| Crystal | Space group | Case | Functional | Remark | Result |
|---|---|---|---|---|---|
| Bi₂NiO₈Pt | P2/m, no. 10 | Sb_Bi defect, site fraction 1/4 | TM | - | DOS near E_F (about ±0.4 eV) 0.189 states/eV per atom; spin polarization near the Fermi level -2.08 %; total magnetization of the cell 3.778 μB; largest local magnetic moment (spin contribution) 1.514 μB |
| CoCr₄CuS₈ | F4̄3m, no. 216 | neutral Hᵢ defect, 28-atom supercell, referenced to the pure elements | DFT (r2SCAN) | - | defect formation energy 0.7 eV |
| AuCsSeTe₂ | C2/c, no. 15 | (010) facet, 13.2 Å thin film | DFT-PBEsol | - | electron affinity (EA) 3.2 eV |
| Al₅CoNiTi | I4mm, no. 107 | - | rMS-RPBEl | - | DOS near E_F (about ±0.4 eV) 0.405 states/eV per atom |
| dinickel boride | I4/mcm, no. 140 | - | hybrid DFT (HSE06) | - | DOS near E_F (about ±0.4 eV) 0.382 states/eV per atom |
| Ag₃AuBa₃ | - | slab cut parallel to the (100) plane, film thickness ~11 Å, plane indexed on the ordered lattice, Cd replacing the outermost Ag atoms | optPBE-vdW | - | vacuum work function 2.7 eV |
| Fe2Pd3Pt3 | Fmmm | - | DFT (r2SCAN) | not the ground state | magnetization M 1.2 μB per atom |
| AuBa₂Cu₅Pt₄ | Cmmm, no. 65 | - | r2SCAN+SOC | - | formation energy -0.3 eV per atom |
| Sc12TiIn3 | P4/mmm | neutral Ti-on-Sc antisite (site 3 of 5), 32-atom cell, from the pure elements | BEEF-vdW | doubtful: it includes the strain energy of another functional's geometry | defect formation energy 0.5 eV |
| PRhTa | Pnma, no. 62 | - | DFT-PBEsol | - | atomic volume 14 Å³/atom |
| Cs₂Ni₃S₄ | Fmmm, no. 69 | (110) facet, 10.1 Å thin film | PET-OMat-S (machine-learned potential) | - | surface energy 0.6 J/m² |
| Mg₂O₆SbSc | R3, no. 146 | neutral V_Sc defect, 40-atom simulation cell | r2SCAN+rVV10 | - | calculated widest gap in the density of states around E_F 3.254 eV; calculated electronic gap between occupied and empty levels 0.587 eV |
| Au₂BrI | - | S_I defect in a sheet, site fraction 1/9 | vdW-DF-cx | doubtful | vacuum work function 4.7 eV |
| AlW₂ | P3̄m1, no. 164 | (112̄0) facet, 11.1 Å thin film | hybrid DFT (HSE06) | - | calculated energy band gap 0.0 eV |
| Al₄CuIr₅ | P4/mmm, no. 123 | (110) facet, 4.2 Å thin film | DFT (r2SCAN) | - | nearest-neighbor distance averaged over all atoms 2.538 angstrom; geometric slab thickness excluding atomic radii 2.410 angstrom; shortest nearest-neighbor distance 2.500 angstrom |
| Pb₅SSe₂Te₂ | Fmm2, no. 42 | Br_Te defect (site 1 of 2), site fraction 1/6 | DFT (r2SCAN) | - | unit-cell parameter a 6.287 angstrom; length of lattice vector b 6.316 angstrom; lattice constant c 31.63 angstrom; average bond length at the dopant site (6 nearest neighbors) 3.239 angstrom; ΔV/V (per-atom volumes) -0.651 % |